Ca₂Pt₃ZnSi₄ (P-4m2, tetragonal), neutral native Si interstitial (Siᵢ), 40-atom cell, μi = μi(pure element)
functional: DFT (r2SCAN)
formation energy: 2.64 eV

1T-HfTe₂ (P-3m1, trigonal), Hf-site Nb (Nb_{Hf}), 1 of 9 replaced
functional: SOGGA
remark: doubtful: it includes the strain energy of another functional's geometry
substitutional energy: 1.23 eV